am-Al2O3 with a surface F concentration of 7.2 at./nm², surface Al atom (bonded to F and 4 O, and to Cl of the adsorbate; 1.7 Å below the adsorbate-free surface's top heavy atom) beside intact adsorbed AlCl3, adsorption density 0.90 nm⁻² by r2SCAN ΔSCF on r2SCAN+rVV10 geometries (remark: its lab check passed, but had no case like this; one small patch, and a learned potential made the glass; the surface is metastable, as it has a lower form; its calibration, in a metal, may not carry over; a bond of the surface opens) -> Al 2p3/2 binding energy (referenced to the vacuum level of the adsorbate-free surface, calibrated to one measured line) 81.82 eV